{"compound": "Cd2Hg2S3Se", "space_group": "Pm", "method": "optB86b-vdW", "remark": "doubtful: it includes the strain energy of another functional's geometry", "E_form [eV per atom]": -0.41}
{"compound": "F6GeTl2", "space_group": "Fm-3m", "method": "r2SCAN-L", "m_e* [m_0]": 0.59}
{"compound": "calcium nickel antimonide CaNiSb2", "space_group": "P4/nmm", "system": "neutral Sb on the Ni site, 32-atom supercell", "method": "r²SCAN", "average outward displacement of the defect's nearest neighbors [Å]": 0.395, "largest displacement magnitude among host-lattice atoms [Å]": 0.418}
{"compound": "iron cobalt boride Fe5Co3B4", "space_group": "Cm", "system": "Ni incorporated on the Fe sublattice (site 4 of 5), on 1 of 15 sublattice sites", "method": "r²SCAN", "near-Fermi-level density of states (DOS, window half-width ≈ 0.4 eV) [states/eV per atom]": 0.499, "spin polarisation of the electronic states near the Fermi level [%]": -50.77, "total magnetic moment per cell [μ_B]": 45.26, "largest atomic spin magnetic moment [μ_B]": 2.657}